Calculated properties

Calculations on a V_Co⁰ center (8-fold site) in Al₂Co₃Ir₂Ti [P4̄m2, No. 115] (32-atom simulation cell) with DFT (r2SCAN) yield a mean outward NN displacement Δr around the defect of 0.041 Å and a maximum displacement of a host atom from its unrelaxed position of 0.060 Å.